Computed values

With GGA-PBEsol, we obtain for Ag substituting for Au in Au3In4 (I-43d) (1 in 12) (remark: doubtful) a density of states within about 0.4 eV of the Fermi level of 0.293 states/eV per atom.

With WC, we obtain for MgCd3Ga5 (Fmm2, No. 42) a density of states within about 0.4 eV of the Fermi level of 0.378 states/eV per atom.

With r²SCAN, we obtain for Co2Pt2NiAl5 (Amm2, No. 38) a density of states within about 0.4 eV of the Fermi level of 0.306 states/eV per atom, a spin polarisation near the Fermi level of -1.54 %, a shear modulus (Hill average) of 82.17 GPa, a Young's modulus (Hill average) of 214.4 GPa, a largest spin moment on one atom of 1.111 μB and a Poisson's ratio (Hill average) of 0.305.

With GGA-PBEsol, we obtain for a substitutional selenium impurity at the antimony site in GaAl3N2Sb2 (Cmm2, No. 35) (1 in 8) a density of states within about 0.4 eV of the Fermi level of 0.228 states/eV per atom.